Computed values

With r2SCAN+rVV10 with HSE06 band edges, we obtain for Fm-3m SnTe(100) on Pnma Sr3GeO(010) a valence-band edge of the film above that of the substrate of -0.233 eV and a conduction-band edge of the film above that of the substrate of -0.636 eV.
Calculations on I-42d CuBSe2(101) on F-43m SiGe(110) with r2SCAN+rVV10 with HSE06 band edges yield a valence-band edge of the film above that of the substrate of -0.519 eV and a conduction-band edge of the film above that of the substrate of 0.817 eV.
Calculations on MgO (100) [Fm-3m]/MgI2 (0001) [P-3m1] with r2SCAN+rVV10 with HSE06 band edges yield a valence-band edge of the film above that of the substrate of 0.590 eV and a conduction-band edge of the film above that of the substrate of 3.14 eV.
Calculations on Rh2S3 (100) [Pbcn]/ZnCr2O4 (100) [Fd-3m] with r2SCAN+rVV10 with HSE06 band edges yield a valence-band edge of the film above that of the substrate of 1.17 eV and a conduction-band edge of the film above that of the substrate of -1.94 eV.
With r2SCAN+rVV10 with HSE06 band edges, we obtain for ZnTe (100) [F-43m]/ZnAl2Te4 (100) [I-4] a valence-band edge of the film above that of the substrate of 0.267 eV and a conduction-band edge of the film above that of the substrate of 0.105 eV.
With r2SCAN+rVV10 with HSE06 band edges, we obtain for AlN (10-10) [P63mc]/LaCuOSe (101) [P4/nmm] a valence-band edge of the film above that of the substrate of -2.08 eV and a conduction-band edge of the film above that of the substrate of 0.942 eV.
Calculations on Li2S (110) [Fm-3m]/GaP (110) [F-43m] with r2SCAN+rVV10 with HSE06 band edges yield a valence-band edge of the film above that of the substrate of -1.71 eV and a conduction-band edge of the film above that of the substrate of 0.407 eV.
Calculations on Pna21 CdP2(100) on I-4 Cu2ZnSnS4(001), fit 3 with r2SCAN+rVV10 with HSE06 band edges yield a valence-band edge of the film above that of the substrate of 0.255 eV and a conduction-band edge of the film above that of the substrate of 1.04 eV.
With r2SCAN+rVV10 with HSE06 band edges, we obtain for Ag2O (110) [Pn-3m]/SrTiO3 (110) [Pm-3m] a valence-band edge of the film above that of the substrate of 1.33 eV and a conduction-band edge of the film above that of the substrate of -0.975 eV.
Calculations on P4/mmm TlAlF4(001) on Pm-3m LaAlO3(100) with r2SCAN+rVV10 with HSE06 band edges yield a valence-band edge of the film above that of the substrate of -1.16 eV and a conduction-band edge of the film above that of the substrate of -0.764 eV.
With r2SCAN+rVV10 with HSE06 band edges, we obtain for Ibam SiSe2(110) on Fdd2 Sr3P4(110) a valence-band edge of the film above that of the substrate of -1.89 eV and a conduction-band edge of the film above that of the substrate of -0.738 eV.
Calculations on Ge (110) [Fd-3m]/Mg2GeO4 (110) [Fd-3m] with r2SCAN+rVV10 with HSE06 band edges yield a valence-band edge of the film above that of the substrate of 3.47 eV and a conduction-band edge of the film above that of the substrate of -1.11 eV.